Simulation summary

Formula  Case  Functional  Remark  O 1s binding energy shift with respect to the corresponding site in the pristine bulk [eV]  O 1s core-level binding energy shift relative to the average over O sites in the perfect crystal [eV]
baddeleyite-type hafnium dioxide  Zr atom occupying a Hf lattice site (Zr_{Hf}), charge 0, atom: O with 2 Hf at 2.04 to 2.13 Å and 1 Zr at 2.06 Å, 2.1 Å from the defect  PBEsol ΔSCF on r2SCAN geometries  such values missed their lab check  -0.01  -0.25